DFT results

1. D03 triiron aluminide, Ag_Al center, 12.5% Ag: mBEEF mean density of states in a window of roughly ±0.4 eV centred on E_F 0.786 states/eV per atom, spin polarization ratio near the Fermi energy -55.70 %, net spin magnetization integrated over the cell 59.83 μ_B, largest single-site spin moment (m_max) 2.626 μ_B
2. potassium nitride (P63/mcm), P_N center, 16.7% P: MS-PBEl mean density of states in a window of roughly ±0.4 eV centred on E_F 0.775 states/eV per atom
3. RhMo5Nb6 (C2/m): HSEsol mean density of states in a window of roughly ±0.4 eV centred on E_F 0.465 states/eV per atom
4. RuScBa2O6 (Fm-3m), Rb_Ba center, 1 in 6: r2SCAN meta-GGA (remark: not the ground state) mean density of states in a window of roughly ±0.4 eV centred on E_F 0.244 states/eV per atom, spin polarization ratio near the Fermi energy 95.24 %, net spin magnetization integrated over the cell 8 μ_B, largest single-site spin moment (m_max) 1.867 μ_B
5. Au2Ti (I4/mmm), Cd_Au center, 1 in 18: r²SCAN+SOC mean density of states in a window of roughly ±0.4 eV centred on E_F 0.541 states/eV per atom, net spin magnetization integrated over the cell 5.371 μ_B, largest single-site spin moment (m_max) 0.521 μ_B, maximum magnitude of the site-projected orbital moment 0.052 μ_B
6. PdMoTi2 (P4/mmm), W_Mo center, 1 in 8: HISS mean density of states in a window of roughly ±0.4 eV centred on E_F 0.464 states/eV per atom
7. GaZn2PtSc4 (R-3m), neutral Zn_Pt center, 32-atom cell: HSE06 hybrid DFT mean density of states in a window of roughly ±0.4 eV centred on E_F 0.398 states/eV per atom
8. Rh6ScAs4 (P-6m2), neutral V_As center (6-fold site), 33-atom cell: HSE06 hybrid DFT (remark: doubtful: the average over energy may be far from the value at the Fermi level itself, and can even change the other way) mean density of states in a window of roughly ±0.4 eV centred on E_F 0.352 states/eV per atom
9. TaHf2S4Se2 (P3m1), neutral Se_Ta center, 36-atom cell: OFR2 mean density of states in a window of roughly ±0.4 eV centred on E_F 0.238 states/eV per atom
10. HfMo2CrN4 (Pm): r2SCAN meta-GGA mean density of states in a window of roughly ±0.4 eV centred on E_F 0.296 states/eV per atom, spin polarization ratio near the Fermi energy -2.02 %, largest single-site spin moment (m_max) 2.377 μ_B
11. Cr5V3 (Im-3m), neutral vanadium on the chromium site (next to 2 Cr and 6 V), 32-atom cell: rVV10 mean density of states in a window of roughly ±0.4 eV centred on E_F 0.838 states/eV per atom
12. GaPdRhTi (I-4m2), neutral Ti_Ga center, 32-atom cell: AM05 (remark: doubtful: the average over energy may be far from the value at the Fermi level itself, and can even change the other way) mean density of states in a window of roughly ±0.4 eV centred on E_F 0.598 states/eV per atom
13. PtCoO2 (R-3m), Nb substituting for Pt, 1 in 7: optB88-vdW mean density of states in a window of roughly ±0.4 eV centred on E_F 0.448 states/eV per atom
14. RhScLaSi2 (I-4m2), Al_Si center, 1 in 10: DFT (PBEsol) mean density of states in a window of roughly ±0.4 eV centred on E_F 0.434 states/eV per atom
15. Ti3HfSe8 (P-3m1): N12 mean density of states in a window of roughly ±0.4 eV centred on E_F 0.345 states/eV per atom
16. Cu6CaSb4 (P3): DFT (PBEsol) mean density of states in a window of roughly ±0.4 eV centred on E_F 0.370 states/eV per atom